crystal, space group, method, result
Li3CoO3, P-1, r2SCAN+U, mean Bader basin volume (Li) 3.0 Å³; mean Bader basin volume (Co) 10.0 Å³; mean Bader basin volume (O) 16.2 Å³
MgTa3S6, P6322, r2SCAN, mean Bader basin volume (Mg) 5.6 Å³; mean Bader basin volume (Ta) 13.1 Å³; mean Bader basin volume (S) 23.7 Å³
Ag5Mg12La2, "R-3m, No. 166", r2SCAN, mean Bader basin volume (La) 29.4 Å³; mean Bader basin volume (Mg) 12.1 Å³; mean Bader basin volume (Ag) 43.8 Å³
CaPt2Al3, C2/m, r2SCAN, mean Bader basin volume (Ca) 14.5 Å³; mean Bader basin volume (Pt) 37.6 Å³; mean Bader basin volume (Al) 8.4 Å³
Ni3Y2Ge, "P63/mmc, No. 194", r2SCAN, mean Bader basin volume (Y) 14.6 Å³; mean Bader basin volume (Ni) 15.8 Å³; mean Bader basin volume (Ge) 18.6 Å³
Cu5BaP3, "Cmcm, No. 63", r2SCAN, mean Bader basin volume (Ba) 23.7 Å³; mean Bader basin volume (Cu) 12.2 Å³; mean Bader basin volume (P) 18.8 Å³
Ir2RhCa2, "Immm, No. 71", r2SCAN, mean Bader basin volume (Ca) 13.6 Å³; mean Bader basin volume (Rh) 24.1 Å³; mean Bader basin volume (Ir) 25.8 Å³
Ga6Ni4Ca, "P-6m2, No. 187", r2SCAN, mean Bader basin volume (Ca) 13.4 Å³; mean Bader basin volume (Ni) 14.4 Å³; mean Bader basin volume (Ga) 15.1 Å³
C18H13N5, "P-1, No. 2", r2SCAN+rVV10, mean Bader basin volume (C) 9.8 Å³; mean Bader basin volume (H) 6.3 Å³; mean Bader basin volume (N) 19.7 Å³
Ti2PdSe6, "C2/m, No. 12", r2SCAN+rVV10, mean Bader basin volume (Pd) 18.2 Å³; mean Bader basin volume (Ti) 9.6 Å³; mean Bader basin volume (Se) 26.7 Å³
Sr6GeN2, C2/m, r2SCAN+rVV10, mean Bader basin volume (Sr) 25.9 Å³; mean Bader basin volume (Ge) 62.8 Å³; mean Bader basin volume (N) 24.8 Å³
V2Hf3Ge3, "P63/mcm, No. 193", r2SCAN, mean Bader basin volume (Hf) 16.0 Å³; mean Bader basin volume (V) 11.8 Å³; mean Bader basin volume (Ge) 21.1 Å³
Au4Ga2Sn, R-3m, r2SCAN, mean Bader basin volume (Au) 23.4 Å³; mean Bader basin volume (Ga) 15.2 Å³; mean Bader basin volume (Sn) 19.1 Å³
NpCuTlSe3, "Cmcm, No. 63", r2SCAN+rVV10, mean Bader basin volume (Tl) 29.4 Å³; mean Bader basin volume (Cu) 14.1 Å³; mean Bader basin volume (Np) 19.8 Å³; mean Bader basin volume (Se) 30.2 Å³
V2InYO8, "I-4m2, No. 119", r2SCAN, mean Bader basin volume (Y) 11.7 Å³; mean Bader basin volume (In) 11.3 Å³; mean Bader basin volume (V) 7.4 Å³; mean Bader basin volume (O) 14.4 Å³
FeCo2Al3, P4/mmm, r2SCAN, mean Bader basin volume (Fe) 17.3 Å³; mean Bader basin volume (Co) 18.1 Å³; mean Bader basin volume (Al) 5.7 Å³
PdAu2Zn6, C2/m, r2SCAN, mean Bader basin volume (Pd) 17.9 Å³; mean Bader basin volume (Au) 19.8 Å³; mean Bader basin volume (Zn) 12.5 Å³
Sc6RuPd, I4/mmm, r2SCAN, mean Bader basin volume (Sc) 18.3 Å³; mean Bader basin volume (Ru) 31.4 Å³; mean Bader basin volume (Pd) 28.0 Å³
ZnLa4C, "C2/c, No. 15", r2SCAN, mean Bader basin volume (La) 31.1 Å³; mean Bader basin volume (Zn) 35.8 Å³; mean Bader basin volume (C) 18.5 Å³
Pd13In9, C2/m, r2SCAN, mean Bader basin volume (Pd) 17.8 Å³; mean Bader basin volume (In) 16.8 Å³
GaRhMnCr, "F-43m, No. 216", r2SCAN, mean Bader basin volume (Cr) 11.8 Å³; mean Bader basin volume (Mn) 11.5 Å³; mean Bader basin volume (Rh) 18.5 Å³; mean Bader basin volume (Ga) 13.4 Å³
ZnTlLiBr4, "P21/m, No. 11", r2SCAN+rVV10, mean Bader basin volume (Li) 4.1 Å³; mean Bader basin volume (Tl) 31.8 Å³; mean Bader basin volume (Zn) 13.2 Å³; mean Bader basin volume (Br) 37.6 Å³
BiSeI, "Pnma, No. 62", r2SCAN+rVV10, mean Bader basin volume (Bi) 25.5 Å³; mean Bader basin volume (Se) 30.5 Å³; mean Bader basin volume (I) 43.1 Å³
GaAgPd4, "Cmmm, No. 65", r2SCAN, mean Bader basin volume (Pd) 16.0 Å³; mean Bader basin volume (Ag) 14.5 Å³; mean Bader basin volume (Ga) 12.1 Å³